{"formula": "SnSi2Ge3", "sg": "Cm", "case": "ordered, space group Imm2", "xc": "DFT-r2SCAN", "average volume per atom [Å3/atom]": 23.5}
{"formula": "NaHg3", "sg": "Pm-3m", "xc": "DFT-PBEsol", "average volume per atom [Å3/atom]": 23.2}
{"formula": "Ge3SiC2", "sg": "P3m1", "case": "under 2 GPa", "xc": "rVV10", "average volume per atom [Å3/atom]": 15.6}
{"formula": "SrBiSi2", "sg": "P4/mmm", "case": "under 0.5 GPa", "xc": "DFT-PBE", "average volume per atom [Å3/atom]": 24.4}